Simulation summary

Pd-Sn compound Pd7Sn in Fm-3m, #225
functional: SCAN
density of states within about 0.2 eV of the Fermi level: 1.137 states/eV per atom

C5H13Cl3N2Mg in P21
functional: rVV10
theoretical band gap: 5.24 eV

Fe-Ni compound Fe3Ni5 in R-3m, #166, under an applied pressure of 7.5 GPa
functional: r²SCAN
lattice constant a: 2.468 Å
lattice constant c: 48.44 Å
density: 8.991 g/cm³
mean distance to the nearest neighbour: 2.465 Å
shortest distance from Fe to its first shell of neighbours: 2.463 Å
longest distance from Fe to its first shell of neighbours: 2.485 Å

InGa4PSb4 in I-4
functional: mBJ
hole mass (harmonic mean over directions): 0.137 m_e

Ti5Ni3 in Im-3m
functional: r²SCAN
bulk modulus: 150 GPa

Pt2La8Se2TeS3 in C2/m, #12, under biaxial strain of -0.75% in the (100) plane
functional: PET-OMAD-S (machine-learned potential)
energy relative to the unstrained cell: 1.622 meV/atom
mean in-plane stress, positive in tension: -1.253 GPa

AlAsSe in P21/m
functional: MS2
remark: doubtful: it includes the strain energy of another functional's geometry
energy of formation: -0.59 eV per atom

InAg2BS4 in I-4, #82
functional: r²SCAN
mean electron mass: 0.20 electron masses

Au-Ag-Bi compound AuAg2Bi4 in C2/m, #12
functional: PET-OMAD-S (machine-learned potential)
bulk modulus: 67 GPa

CaGe4O9 in C2, #5, under biaxial strain of -0.5% in the (010) plane
functional: evGW0@r²SCAN
theoretical smallest direct gap: 6.080 eV

ZrMgLiNaSe4 in P2/m, #10, -0.5% strain applied along the [100] axis
functional: r²SCAN
hole mass (harmonic mean over directions): 0.488 m_e
energy relative to the unstrained cell: 0.143 meV/atom
uniaxial stress, positive in tension: -0.422 GPa

Ti4O5 (titanium oxide) in I4/m, #87, under biaxial strain of +2% in the (001) plane
functional: WC
theoretical band gap: 0.00 eV

Y3RuSn3Ge2 (yttrium ruthenium tin germanide) in P-62m, #189, -1.5% strain applied along the [1-100] axis
functional: r²SCAN
remark: doubtful
energy relative to the unstrained cell: -2.338 meV/atom

Au-Cu-Sn compound Au2CuSn in R3m, #160
functional: SevenNet-0 (machine-learned potential)
volume: 19.7 Å³ per atom

Cd-Ga compound CdGa2 in I4/mmm, #139
functional: GGA-PBEsol
density of states within about 0.2 eV of the Fermi level: 0.370 states/eV per atom
mean Fermi velocity: 12.60 10⁵ m/s

Zr3WS4Se2Te2 in P3m1, #156
functional: r²SCAN+D3(BJ)
density of states within about 0.4 eV of the Fermi level: 0.481 states/eV per atom

NiPt3Si8 in Pm-3m, +1.2% biaxial strain in the (110) plane
functional: GGA-PBEsol
volume: 15.4 Å³ per atom

Ba4Ga3Si (barium gallium silicide) in Pmm2, #25
functional: MACE-MPA-0 (machine-learned potential)
energy of formation: -0.38 eV per atom

α-UNa2O4, +4.5% shear deformation between [010] and [100]
functional: GGA-PBEsol
lowest optical phonon at the zone centre (negative if imaginary): 55.63 cm⁻¹
mean electronic relative permittivity: 3.837
long-wavelength refractive index (mean over directions): 1.959

Y3Ag4SbO4S4 in I4mm, #107, in the Ag4Bi3SbO4S4 lattice
functional: r²SCAN
mean distance to the nearest neighbour: 2.454 Å
mean distance from the Y site to its 4 nearest neighbours: 2.291 Å

Cd5S3Te2 in Imm2, #44, under biaxial strain of +0.75% in the (010) plane
functional: HSE
theoretical band gap: 1.13 eV
experiment: CdS0.6Te0.4 (alloy): optical gap 1.54 eV (film, direct allowed transition, Tauc plot)

Mg2As2O7 in P-1, #2
functional: r²SCAN
energy of formation: -2.09 eV per atom

Gd3SbO3 in C2/m, #12, under an applied pressure of 10 GPa
functional: r²SCAN
remark: not the ground state
theoretical band gap: 0.67 eV

Zn3Pb5S8 (zinc lead sulfide) in Pm, #6
functional: PET-OMAD-S (machine-learned potential)
remark: without LO-TO splitting
top optical phonon: 324 cm⁻¹

Sr2CaIn2As4 (strontium calcium indium arsenide) in C2/m, #12
functional: PET-MAD-S 1.6 (machine-learned potential)
remark: without LO-TO splitting
top optical phonon: 230 cm⁻¹

Mn-Fe-Ni compound MnFe5Ni6 in Cmmm, #65
functional: PBEsol+DMFT
largest lasting moment of a d shell in the paramagnet: 3.076 μB
largest instantaneous moment of a d shell: 3.361 μB

NbS2H in R3m, #160
functional: HSE06+D3(BJ)
remark: without LO-TO splitting
top optical phonon: 1530 cm⁻¹

β-SnSe
functional: r²SCAN+rVV10
energy of formation: -0.46 eV per atom
experiment: formation enthalpy -94.5 kJ/mol (β, 298 K)

CaMgO2 (calcium magnesium oxide) in Pmmn, #59
functional: GGA-PBEsol
energy of formation: -2.82 eV per atom

Co-Cu-Sn compound Co3Cu3Sn2 in Pmmm, #47, -1% strain applied along the [010] axis
functional: PBEsol+DMFT
largest lasting moment of a d shell in the paramagnet: 0.756 μB
largest instantaneous moment of a d shell: 1.503 μB
mass enhancement of the quasiparticles: 2.091

TiGaCl6 (titanium gallium chloride) in R-3, #148
functional: r²SCAN
energy of formation: -1.48 eV per atom

Li5IrO4 (lithium iridium oxide) in C2/m, #12
functional: WC
net moment: 0.20 μB per atom